Simulation summary

According to LAK on r2SCAN geometries, an In atom (bonded to 6 O at 2.09 to 2.33 Å) in low-density amorphous InGaZnO<sub>4</sub> (5.24 g/cm³) (quenched sample no. 6, free of defects) (remark: such values missed their lab check, which had only other elements; a learned potential made the glass) has a ¹¹⁵In quadrupolar coupling constant C_Q of -190 MHz.
At the LAK on r2SCAN geometries level, an In atom (bonded to 5 O and 1 H; to 5 O without the defect; 1.83 Å from the defect) at interstitial H (charge -1; as H on metal; nearest metals In at 1.8 Å, In at 1.8 Å, In at 3.2 Å, In at 3.3 Å and In at 3.5 Å) in a-In–Ga–Zn–O with cation ratio In:Ga:Zn = 10:1:1 (remark: such values missed their lab check, which had only other elements; a learned potential made the glass; usually not the lowest form at this charge; includes a lasting rearrangement of the glass) shows a ¹¹⁵In quadrupolar coupling constant C_Q of -162 MHz.
According to HSE06 on r2SCAN geometries, an In atom (bonded to 5 O at 2.05 to 2.26 Å) in a-In–Ga–Zn–O with cation ratio In:Ga:Zn = 2:1:2 (quenched sample no. 1, free of defects) (remark: such values missed their lab check, which had only other elements; a learned potential made the glass) has a ¹¹⁵In quadrupolar coupling constant C_Q of -272 MHz.
At the LAK on r2SCAN geometries level, an In atom (bonded to 5 O at 2.02 to 2.30 Å) (the lower in coupling of 2 such) in amorphous In-Zn oxide (In:Zn = 1:1) (defect-free, quenched sample 1) (remark: such values missed their lab check, which had only other elements; a learned potential made the glass; the sign means little, as η is near 1) shows a ¹¹⁵In quadrupolar coupling constant C_Q of -294 MHz.
According to HSE06 on r2SCAN geometries, an In atom (bonded to 6 O; 3.88 Å from the defect) at interstitial H (charge -1; as a hydroxyl; nearest metals Zn at 2.5 Å, Zn at 2.6 Å, Ga at 2.7 Å, In at 2.8 Å and Ga at 3.0 Å) in a-In–Ga–Zn–O with cation ratio In:Ga:Zn = 2:1:1 (remark: such values missed their lab check, which had only other elements; a learned potential made the glass; the structure isn't a minimum in HSE06; metals trap two of the electrons, and in HSE06 such forms are almost never as stable as charge +1; includes a lasting rearrangement of the glass) has a ¹¹⁵In quadrupolar coupling constant C_Q of -336 MHz.
At the LAK on r2SCAN geometries level, an In atom (bonded to 5 O and 1 H; to 6 O without the defect; 1.96 Å from the defect) at an O vacancy holding one H (charge +1; as H on metal; the missing O was bonded to 3 In and 1 Ga; nearest metals In at 2.2 Å, In at 2.3 Å, Zn at 2.8 Å, In at 2.8 Å and Ga at 3.3 Å) in a-In–Ga–Zn–O with cation ratio In:Ga:Zn = 4:1:1 (remark: such values missed their lab check, which had only other elements; a learned potential made the glass) shows a ¹¹⁵In quadrupolar coupling constant C_Q of 108 MHz.
At the r²SCAN level, an In atom (bonded to 5 O at 2.05 to 2.34 Å) in a-In–Ga–Zn–O with cation ratio In:Ga:Zn = 3:1:2 (quenched sample no. 6, free of defects) (remark: such values missed their lab check, which had only other elements; a learned potential made the glass) shows a ¹¹⁵In quadrupolar coupling constant C_Q of -215 MHz and an asymmetry parameter η of the electric field gradient tensor of 0.80.
At the LAK on r2SCAN geometries level, an In atom (bonded to 5 O; 2.90 Å from the defect) at interstitial H (charge +1; as a hydroxyl; nearest metals In at 2.7 Å, In at 2.7 Å, In at 2.7 Å, In at 2.8 Å and In at 2.9 Å) in a-In<sub>2</sub>O<sub>3</sub> (remark: such values missed their lab check, which had only other elements; a learned potential made the glass) shows a ¹¹⁵In quadrupolar coupling constant C_Q of -87 MHz.
According to r²SCAN, an In atom (bonded to 6 O at 2.07 to 2.51 Å) in amorphous In-Ga-Zn oxide (In:Ga:Zn = 3:1:1) (defect-free, quenched sample 1) (remark: such values missed their lab check, which had only other elements; a learned potential made the glass) has a ¹¹⁵In quadrupolar coupling constant C_Q of -301 MHz and an asymmetry parameter η of the electric field gradient tensor of 0.25.
According to r²SCAN, an In atom (bonded to 6 O; 3.86 Å from the defect) at an O vacancy holding two H (charge 0; as two H on metals; the missing O was bonded to 3 In; nearest metals In at 1.9 Å, In at 2.1 Å, In at 2.1 Å, In at 3.7 Å and In at 3.7 Å) in amorphous oxide of In and Ga in the atomic ratio 3:1 (remark: such values missed their lab check, which had only other elements; a learned potential made the glass) has a ¹¹⁵In quadrupolar coupling constant C_Q of -162 MHz and an asymmetry parameter η of the electric field gradient tensor of 0.42.
At the r²SCAN level, an In atom (bonded to 5 O at 2.06 to 2.30 Å) in amorphous oxide of In and Ga in the atomic ratio 1:1 (quenched sample no. 2, free of defects) (remark: such values missed their lab check, which had only other elements; a learned potential made the glass) shows a ¹¹⁵In quadrupolar coupling constant C_Q of -308 MHz and an asymmetry parameter η of the electric field gradient tensor of 0.69.
At the HSE06 on r2SCAN geometries level, an In atom (with a share of the trapped electrons; neighbours O at 2.22, 2.22, 2.35 and 2.43 Å; nearest metal Zn at 2.69 Å; 1.93 Å from the defect) at an O vacancy holding one H (charge -1; as H on metal; the missing O was bonded to 1 In and 3 Zn; nearest metals In at 1.9 Å, Zn at 1.9 Å, Zn at 2.3 Å, Zn at 2.4 Å and Zn at 3.6 Å) in amorphous In-Zn oxide (In:Zn = 1:2) (remark: such values missed their lab check, which had only other elements; a learned potential made the glass; it may ionize in a larger cell; metals trap two of the electrons, and in HSE06 such forms are almost never as stable as charge +1) shows a ¹¹⁵In quadrupolar coupling constant C_Q of -298 MHz and an asymmetry parameter η of the electric field gradient tensor of 0.76.
According to r²SCAN, an In atom (bonded to 5 O; to 6 O without the defect; 2.23 Å from the defect) at an O vacancy (charge +2; the missing O was bonded to 2 In and 2 Ga; nearest metals In at 2.2 Å, Ga at 2.2 Å, Ga at 2.3 Å, In at 2.4 Å and In at 3.0 Å) in a-In–Ga–Zn–O with cation ratio In:Ga:Zn = 3:2:1 (remark: such values missed their lab check, which had only other elements; a learned potential made the glass; includes a lasting rearrangement of the glass) has a ¹¹⁵In quadrupolar coupling constant C_Q of -263 MHz and an asymmetry parameter η of the electric field gradient tensor of 0.56.
According to r²SCAN, an In atom (bonded to 5 O; 3.34 Å from the defect) at an O vacancy (charge +2; the missing O was bonded to 3 In and 1 Zn; nearest metals Zn at 2.1 Å, In at 2.5 Å, In at 2.8 Å, In at 2.9 Å and Zn at 3.2 Å) in a-In–Ga–Zn–O with cation ratio In:Ga:Zn = 5:1:3 (remark: such values missed their lab check, which had only other elements; a learned potential made the glass; includes a lasting rearrangement of the glass) has a ¹¹⁵In quadrupolar coupling constant C_Q of 55 MHz and an asymmetry parameter η of the electric field gradient tensor of 0.49.
At the HSE06 on r2SCAN geometries level, an In atom (neighbours O at 2.03, 2.11, 2.18, 2.22 and 2.31 Å; nearest metal In at 3.00 Å; 2.0 Å from the defect) at an O vacancy (charge +2; the missing O was bonded to 2 In and 2 Zn; nearest metals In at 2.0 Å, Zn at 2.4 Å, In at 2.5 Å, Zn at 3.2 Å and Zn at 3.3 Å) in a-In–Ga–Zn–O with cation ratio In:Ga:Zn = 1:1:2 (remark: such values missed their lab check, which had only other elements; a learned potential made the glass; includes a lasting rearrangement of the glass) shows a ¹¹⁵In quadrupolar coupling constant C_Q of -350 MHz and an asymmetry parameter η of the electric field gradient tensor of 0.54.
At the HSE06 on r2SCAN geometries level, an In atom (bonded to 6 O at 2.16 to 2.35 Å) in amorphous oxide of In and Zn in the atomic ratio 5:1 (quenched sample no. 2, free of defects) (remark: such values missed their lab check, which had only other elements; a learned potential made the glass) shows a ¹¹⁵In quadrupolar coupling constant C_Q of 150 MHz.